{"compound": "Zn2PdLaSi", "space_group": "Imm2, #44", "method": "DFT-PBEsol", "elastic Debye temperature [K]": 283.3}
{"compound": "MnCoSb", "space_group": "Fm-3m", "system": "Pb substituting for Sb (site 1 of 2), 1 in 8", "method": "DFT-HSE06", "density of states within about 0.4 eV of the Fermi level [states/eV per atom]": 0.415, "spin polarisation near the Fermi level [%]": -10.77, "net spin moment of the cell [μB]": 41.98, "largest spin moment on one atom [μB]": 4.375}
{"compound": "Cu2O3", "space_group": "Fdd2", "system": "(010) surface, 11.9 Å film", "method": "DFT-HSE06", "ionization potential [eV]": 7.87}
{"compound": "Al3FeTi2", "space_group": "P6_3/mmc, #194", "method": "PBEsol+DMFT", "largest lasting moment of a d shell in the paramagnet [μB]": 0.695, "largest instantaneous moment of a d shell [μB]": 1.891}